Computed values

Task: estimate the r2SCAN result for Zr5PS4 (Immm).
Answer: calculated Eg 0.0 eV

Q: What does r2SCAN give for the (001) surface of YScSi (I4/mmm)?
A: The surface formation energy is 1.0 J m-2.

Task: estimate the r2SCAN result for a (001)-oriented monoclinic HfNb₆Mo₂ surface (C2/m).
Answer: surface formation energy 2.4 J m-2

Task: estimate the HSE06 result for monoclinic Ba₃Y₂Cu₂PtO₁₀ (C2/m).
Answer: maximum atomic magnetic moment μ_max 0.70 μB, saturation magnetization 0.00 T and ferromagnetic stabilization energy relative to the lowest competing magnetic order -2 meV per magnetic atom